When Zn8S3Se5 (R3m) is calculated with DFT-LDA, the computed largest gap near EF is 1.124 eV and the computed gap between the highest occupied and lowest unoccupied levels is 1.124 eV. We ran r2SCAN meta-GGA on the (10-11) surface of Ta6V7 (R-3m) (12.8 Å film) and found that its mean nearest-neighbour distance is 2.592 Å, its z_max − z_min of the slab's atomic positions is 12.06 Å and its separation of the closest pair of atoms is 2.247 Å.